Simulation summary

Compound, Case, Method, Remark, Result
a-GaZnO (Ga:Zn = 5:1), "O atom (bonded to 3 Ga; 2.43 Å from the defect) at an O vacancy holding one H (charge +1; as H on metal; the missing O was bonded to 3 Ga; nearest metals Ga at 1.7 Å, Ga at 2.3 Å, Ga at 2.5 Å, Ga at 2.9 Å and Ga at 3.3 Å)", LAK on r²SCAN geometries, "such values missed their lab check; a learned potential made the glass; the sign means little, as η is near 1", C_Q(¹⁷O) -4.53 MHz
amorphous Ga-Zn oxide (Ga:Zn = 1:5), "O atom (bonded to 1 Ga and 3 Zn; 3.57 Å from the defect) at an O vacancy holding one H (charge -1; as H on metal; the missing O was bonded to 2 Ga and 1 Zn; nearest metals Ga at 1.6 Å, Zn at 2.0 Å, Ga at 2.9 Å, Zn at 3.0 Å and Zn at 3.3 Å)", LAK on r²SCAN geometries, "such values missed their lab check; a learned potential made the glass; metals trap two of the electrons, and in HSE06 such forms are almost never as stable as charge +1", C_Q(¹⁷O) -2.66 MHz
a-InZnO (In:Zn = 1:2), "O atom (bonded to 2 In and 2 Zn; 3.09 Å from the defect) at an O vacancy (charge 0; the missing O was bonded to 1 In and 3 Zn; nearest metals Zn at 1.5 Å, Zn at 1.7 Å, Zn at 1.8 Å, In at 2.8 Å and In at 2.9 Å)", r2SCAN, such values missed their lab check; a learned potential made the glass, C_Q(¹⁷O) -3.97 MHz; EFG tensor asymmetry 0.16
amorphous form of In2O3, "O atom (bonded to 4 In; 3.50 Å from the defect) (the higher in coupling of 2 such) at an O vacancy (charge +2; the missing O was bonded to 3 In; nearest metals In at 2.2 Å, In at 2.3 Å, In at 2.4 Å, In at 3.1 Å and In at 3.2 Å)", HSE06 on r²SCAN geometries, "such values missed their lab check; a learned potential made the glass; the sign means little, as η is near 1", C_Q(¹⁷O) -1.91 MHz
amorphous In-Ga-Zn oxide (In:Ga:Zn = 3:1:2), "O atom (bonded to 4 In; 2.72 Å from the defect) at interstitial H (charge -1; as H on metal; nearest metals Zn at 1.7 Å, In at 1.8 Å, In at 2.8 Å, In at 2.8 Å and Ga at 3.4 Å)", HSE06 on r²SCAN geometries, such values missed their lab check; a learned potential made the glass; usually not the lowest form at this charge, C_Q(¹⁷O) 3.90 MHz
amorphous indium gallium zinc oxide with an atomic ratio of In:Ga:Zn = 3:1:1, "O atom (bonded to 3 In; 2.94 Å from the defect) at interstitial H (charge -1; as H on metal; nearest metals Zn at 1.6 Å, In at 1.9 Å, In at 3.0 Å, In at 3.4 Å and In at 3.5 Å)", LAK on r²SCAN geometries, such values missed their lab check; a learned potential made the glass; usually not the lowest form at this charge, C_Q(¹⁷O) 5.22 MHz
a-GaZnO (Ga:Zn = 1:1), "O atom (bonded to 1 Ga and 2 Zn at 1.84 to 1.99 Å), defect-free, melt-quenched sample 3", r2SCAN, such values missed their lab check; a learned potential made the glass, C_Q(¹⁷O) 4.37 MHz; EFG tensor asymmetry 0.38
a-GaZnO (Ga:Zn = 2:1), "O atom (bonded to 1 Ga and 2 Zn at 1.78 to 1.98 Å), defect-free, melt-quenched sample 7", r2SCAN, such values missed their lab check; a learned potential made the glass, C_Q(¹⁷O) 5.21 MHz; EFG tensor asymmetry 0.31
a-InGaO (In:Ga = 1:2), "O atom (bonded to 2 In and 2 Ga at 1.88 to 2.36 Å), defect-free, melt-quenched sample 6", r2SCAN, such values missed their lab check; a learned potential made the glass, C_Q(¹⁷O) -2.50 MHz; EFG tensor asymmetry 0.83
amorphous indium gallium zinc oxide with an atomic ratio of In:Ga:Zn = 2:1:3, "O atom (bonded to 3 In and 1 Zn at 1.99 to 2.21 Å) (the lower in coupling of 2 such), defect-free, melt-quenched sample 5", r2SCAN, such values missed their lab check; a learned potential made the glass, C_Q(¹⁷O) -2.98 MHz; EFG tensor asymmetry 0.53
a-InZnO (In:Zn = 5:1), "O atom (bonded to 4 In; 3.70 Å from the defect) at an O vacancy holding two H (charge 0; as two H on metals; the missing O was bonded to 3 In; nearest metals In at 2.0 Å, In at 2.1 Å, In at 2.2 Å, In at 3.3 Å and Zn at 3.3 Å)", HSE06 on r²SCAN geometries, such values missed their lab check; a learned potential made the glass, C_Q(¹⁷O) 2.16 MHz
amorphous indium gallium zinc oxide with an atomic ratio of In:Ga:Zn = 10:1:1, "O atom (bonded to 2 In and 1 Ga at 1.81 to 2.11 Å) (the lower in coupling of 2 such), defect-free, melt-quenched sample 5", HSE06 on r²SCAN geometries, such values missed their lab check; a learned potential made the glass, C_Q(¹⁷O) 4.33 MHz
amorphous indium gallium zinc oxide with an atomic ratio of In:Ga:Zn = 2:1:2, "O atom (bonded to 2 Ga and 1 Zn; 2.50 Å from the defect) at interstitial H (charge +1; as a hydroxyl; nearest metals Ga at 2.5 Å, Ga at 2.5 Å, Zn at 2.6 Å, In at 2.7 Å and In at 2.7 Å)", LAK on r²SCAN geometries, such values missed their lab check; a learned potential made the glass; includes a lasting rearrangement of the glass, C_Q(¹⁷O) 4.80 MHz
amorphous indium gallium zinc oxide with an atomic ratio of In:Ga:Zn = 3:2:1, "O atom (of a hydroxyl; neighbours In at 2.17 Å (which has 6 O), In at 2.19 Å (6 O), In at 2.34 Å (5 O); H at 0.992 Å; 0.99 Å from the defect) at interstitial H (charge -1; as a hydroxyl; nearest metals In at 2.5 Å, In at 2.6 Å, Ga at 2.6 Å, In at 2.6 Å and In at 2.8 Å)", LAK on r²SCAN geometries, "such values missed their lab check; a learned potential made the glass; it may ionize in a larger cell; metals trap two of the electrons, and in HSE06 such forms are almost never as stable as charge +1", C_Q(¹⁷O) -4.75 MHz; EFG tensor asymmetry 0.41
amorphous form of Ga2O3, "O atom (bonded to 3 Ga at 1.87 to 1.97 Å), defect-free, melt-quenched sample 8", r2SCAN, such values missed their lab check; a learned potential made the glass, C_Q(¹⁷O) 5.61 MHz; EFG tensor asymmetry 0.56
amorphous indium gallium zinc oxide with an atomic ratio of In:Ga:Zn = 1:3:2, "O atom (bonded to 2 Ga and 1 Zn; 2.78 Å from the defect) (the lower in coupling of 2 such) at interstitial H (charge +1; as a hydroxyl; nearest metals Ga at 2.3 Å, Ga at 2.4 Å, Zn at 2.5 Å, Zn at 2.9 Å and Ga at 3.1 Å)", HSE06 on r²SCAN geometries, such values missed their lab check; a learned potential made the glass; includes a lasting rearrangement of the glass, C_Q(¹⁷O) 5.98 MHz
low-density non-crystalline InGaZnO4 (mass density 4.75 g/cm³), "O atom (bonded to 1 In and 2 Zn; 3.38 Å from the defect) at an O vacancy (charge +2; the missing O was bonded to 1 In and 3 Zn; nearest metals Zn at 2.0 Å, Zn at 2.5 Å, In at 2.5 Å, Zn at 2.9 Å and Zn at 3.2 Å)", HSE06 on r²SCAN geometries, such values missed their lab check; a learned potential made the glass, C_Q(¹⁷O) 5.50 MHz
amorphous In-Ga-Zn oxide (In:Ga:Zn = 1:4:1), "O atom (bonded to 2 Ga and 1 Zn at 1.82 to 2.22 Å), defect-free, quenched sample 5", r2SCAN, "such values missed their lab check; a learned potential made the glass; the sign means little, as η is near 1", C_Q(¹⁷O) 5.71 MHz; EFG tensor asymmetry 0.90
amorphous In-Ga oxide (In:Ga = 3:1), "O atom (bonded to 4 In; 3.70 Å from the defect) at an O vacancy holding two H (charge 0; as two H on metals; the missing O was bonded to 3 In and 1 Ga; nearest metals In at 2.1 Å, Ga at 2.2 Å, In at 2.3 Å, In at 2.4 Å and In at 3.3 Å)", HSE06 on r²SCAN geometries, such values missed their lab check; a learned potential made the glass, C_Q(¹⁷O) -1.67 MHz
amorphous indium gallium zinc oxide with an atomic ratio of In:Ga:Zn = 1:1:2, "O atom (bonded to 1 In, 1 Ga and 2 Zn; 3.28 Å from the defect) at an O vacancy with one H 2.1 Å away (charge -1; as H on metal; the missing O was bonded to 1 Ga and 3 Zn; the metals nearest to the vacant site are Ga at 1.5 Å, Zn at 1.7 Å, Zn at 1.8 Å, Zn at 2.0 Å and Zn at 3.3 Å)", LAK on r²SCAN geometries, "such values missed their lab check; a learned potential made the glass; it may ionize in a larger cell; metals trap two of the electrons, and in HSE06 such forms are almost never as stable as charge +1", C_Q(¹⁷O) 2.51 MHz
a-InGaO (In:Ga = 1:5), "O atom (bonded to 3 Ga at 1.82 to 1.93 Å), defect-free, melt-quenched sample 6", HSE06 on r²SCAN geometries, such values missed their lab check; a learned potential made the glass, C_Q(¹⁷O) 6.54 MHz
amorphous indium gallium zinc oxide with an atomic ratio of In:Ga:Zn = 2:1:1, "O atom (bonded to 1 Ga and 3 Zn; 3.59 Å from the defect) at interstitial H (charge -1; as a hydroxyl; nearest metals Zn at 2.6 Å, Ga at 2.7 Å, In at 2.7 Å, In at 2.7 Å and Zn at 3.1 Å)", LAK on r²SCAN geometries, "such values missed their lab check; a learned potential made the glass; it may ionize in a larger cell; metals trap two of the electrons, and in HSE06 such forms are almost never as stable as charge +1", C_Q(¹⁷O) -2.16 MHz
amorphous indium gallium zinc oxide with an atomic ratio of In:Ga:Zn = 2:3:1, "O atom (bonded to 4 In; 2.96 Å from the defect) at an O vacancy holding one H (charge +1; as H on metal; the missing O was bonded to 1 In and 2 Ga; nearest metals Ga at 1.8 Å, In at 1.9 Å, Ga at 2.8 Å, Ga at 3.3 Å and Ga at 3.4 Å)", HSE06 on r²SCAN geometries, such values missed their lab check; a learned potential made the glass, C_Q(¹⁷O) 1.75 MHz
amorphous In-Ga-Zn oxide (In:Ga:Zn = 1:3:6), "O atom (neighbours Ga at 1.85 Å (which has 4 O), Zn at 2.01 Å (3 O), Zn at 2.07 Å (5 O), Ga at 2.13 Å (5 O); 2.76 Å from the defect) at an O vacancy (charge 0; the missing O was bonded to 1 Ga and 3 Zn; nearest metals Zn at 1.7 Å, Zn at 1.7 Å, Zn at 1.9 Å, Ga at 2.1 Å and Ga at 3.3 Å)", LAK on r²SCAN geometries, such values missed their lab check; a learned potential made the glass, C_Q(¹⁷O) -2.66 MHz; EFG tensor asymmetry 0.36
a-InGaO (In:Ga = 1:1), "O atom (bonded to 4 In at 2.12 to 2.37 Å), defect-free, melt-quenched sample 8", HSE06 on r²SCAN geometries, such values missed their lab check; a learned potential made the glass, C_Q(¹⁷O) 2.74 MHz
a-InZnO (In:Zn = 1:5), "O atom (bonded to 4 Zn at 1.90 to 2.10 Å), defect-free, melt-quenched sample 6", r2SCAN, such values missed their lab check; a learned potential made the glass, C_Q(¹⁷O) -1.88 MHz; EFG tensor asymmetry 0.67
amorphous In-Zn oxide (In:Zn = 1:3), "O atom (bonded to 1 In and 3 Zn; 3.22 Å from the defect) at interstitial H (charge -1; as a hydroxyl; nearest metals Zn at 2.2 Å, Zn at 2.4 Å, Zn at 2.5 Å, Zn at 2.5 Å and Zn at 2.6 Å)", LAK on r²SCAN geometries, "such values missed their lab check; a learned potential made the glass; it may ionize in a larger cell; metals trap two of the electrons, and in HSE06 such forms are almost never as stable as charge +1", C_Q(¹⁷O) -1.55 MHz
a-GaZnO (Ga:Zn = 1:2), "O atom (bonded to 2 Ga and 1 Zn at 1.84 to 1.91 Å), defect-free, melt-quenched sample 4", r2SCAN, such values missed their lab check; a learned potential made the glass, C_Q(¹⁷O) 3.66 MHz; EFG tensor asymmetry 0.45
amorphous In-Ga-Zn oxide (In:Ga:Zn = 5:1:3), "O atom (neighbours Ga at 1.83 Å (which has 4 O), In at 2.08 Å (6 O), In at 2.14 Å (5 O), In at 2.34 Å (6 O); 2.61 Å from the defect) at interstitial H (charge -1; as H on metal; nearest metals In at 2.0 Å, In at 2.0 Å, Zn at 2.6 Å, Zn at 3.0 Å and Ga at 3.2 Å)", LAK on r²SCAN geometries, "such values missed their lab check; a learned potential made the glass; usually not the lowest form at this charge; the sign means little, as η is near 1", C_Q(¹⁷O) -2.76 MHz; EFG tensor asymmetry 0.94
amorphous indium gallium zinc oxide with an atomic ratio of In:Ga:Zn = 4:1:1, "O atom (bonded to 3 In and 1 Zn at 2.12 to 2.15 Å), defect-free, melt-quenched sample 5", r2SCAN, such values missed their lab check; a learned potential made the glass, C_Q(¹⁷O) 2.41 MHz; EFG tensor asymmetry 0.51
a-InGaO (In:Ga = 2:1), "O atom (bonded to 3 In; 3.63 Å from the defect) at interstitial H (charge -1; as a hydroxyl; nearest metals In at 2.5 Å, Ga at 2.6 Å, In at 2.6 Å, In at 2.7 Å and In at 3.3 Å)", HSE06 on r²SCAN geometries, "such values missed their lab check; a learned potential made the glass; metals trap two of the electrons, and in HSE06 such forms are almost never as stable as charge +1", C_Q(¹⁷O) 5.83 MHz